## Hf$_2$PtAl$_2$ in P4/mbm
optB86b-vdW results
density of states N(E) averaged over approximately E$_F$ ± 0.4 eV: 0.418 states/eV per atom

## Au$_6$Ag in P4/mmm
r2SCAN meta-GGA results
lattice parameter a: 4.022 Å
unit cell dimension c: 8.135 Å